CO adsorbed on Al/Ni-terminated NiAl(110) precovered with 8.5 CO per nm² (surface cell area 0.94 nm²) was studied in rev-vdW-DF2, where its minimum adsorbate–surface C–Al distance equals 2.03 angstrom and its adsorbate C–O bond length equals 1.15 angstrom.
Within rev-vdW-DF2, CCN* on Al-terminated RuAl(100) is found to have a minimum adsorbate–surface C–Al distance of 1.97 angstrom, a minimum adsorbate–surface N–Al distance of 1.97 angstrom, a C–C bond length in the adsorbate of 1.35 angstrom and an adsorbate C–N bond length of 1.22 angstrom.
Within rev-vdW-DF2, CH3 on Al/Sc-terminated Al3Sc(111) in the presence of preadsorbed carbon (9.5 × 10¹⁴ atoms/cm²) (surface cell area 1.16 nm²) (remark: the surface itself rearranges; the layer rearranges into a lower form than its reference; an adsorbed state may be short-lived; may include a further rebuilding of the surface) is found to have a minimum adsorbate–surface C–Al distance of 2.10 angstrom, a minimum adsorbate–surface C–Sc distance of 2.58 angstrom and a largest C-H bond length inside the adsorbate of 1.11 angstrom.
Within rev-vdW-DF2, atomic C adsorbed on Al-terminated θ-CuAl2(001) precovered with 10.9 O per nm² (1.46 nm² cell) (remark: the surface itself rearranges; the layer rearranges into a higher form than its reference, and a lower one may exist; the layer has a lower arrangement that the search missed; may include a further rebuilding of the surface) is found to have a minimum adsorbate–surface C–Al distance of 1.88 angstrom and a minimum adsorbate–surface C–Cu distance of 2.21 angstrom.
CH3C(CH3)O* on Al-terminated Al3Ti(110) was studied in rev-vdW-DF2, where its minimum adsorbate–surface C–Al distance equals 2.01 angstrom, its minimum adsorbate–surface O–Al distance equals 1.81 angstrom, its minimum adsorbate–surface O–Ti distance equals 2.20 angstrom, its r_max(C–C), adsorbate-internal bonds equals 1.52 angstrom and its adsorbate C–O bond length equals 1.51 angstrom.
the Al(CH3CH(CH2)CH3)3F surface species on the Al-terminated (110) facet of γ-phase TiAl was studied in rev-vdW-DF2, where its minimum adsorbate–surface C–Al distance equals 2.55 angstrom, its minimum adsorbate–surface F–Al distance equals 1.83 angstrom, its largest Al-C bond length inside the adsorbate equals 2.05 angstrom, its r_max(C–C), adsorbate-internal bonds equals 1.54 angstrom and its adsorbate Al–F bond length equals 1.88 angstrom.
Within r2SCAN+rVV10, 1,3-dimethylimidazol-2-ylidene adsorbed on amorphous Al2O3 with 7.2 OH per nm² (non-dissociative adsorption, θ = 0.90 nm⁻²) (remark: one small patch, and a learned potential made the glass; the surface is metastable, as it has a lower form) is found to have a shortest C-Al bond length between adsorbate and surface of 2.09 angstrom and a largest C-N bond length change upon adsorption of 0.012 angstrom.